Calculated properties

According to vdW-DF-C09, Ir2FeIn (Pm-3m) has a magnetic moment of 1.04 μB/atom.

At the r²SCAN level, Ni5PdCo3Fe3 (Pmm2) (12 GPa) shows a magnetic moment of 1.46 μB/atom.

According to GGA-PBEsol, AgV2O6 (P-1) (8 GPa) has a magnetic moment of 0.00 μB/atom.

At the LDA+U level, NbVO4 (Cmm2) (FM configuration) (remark: doubtful: the cell isn't fully relaxed) shows a magnetic moment of 0.32 μB/atom.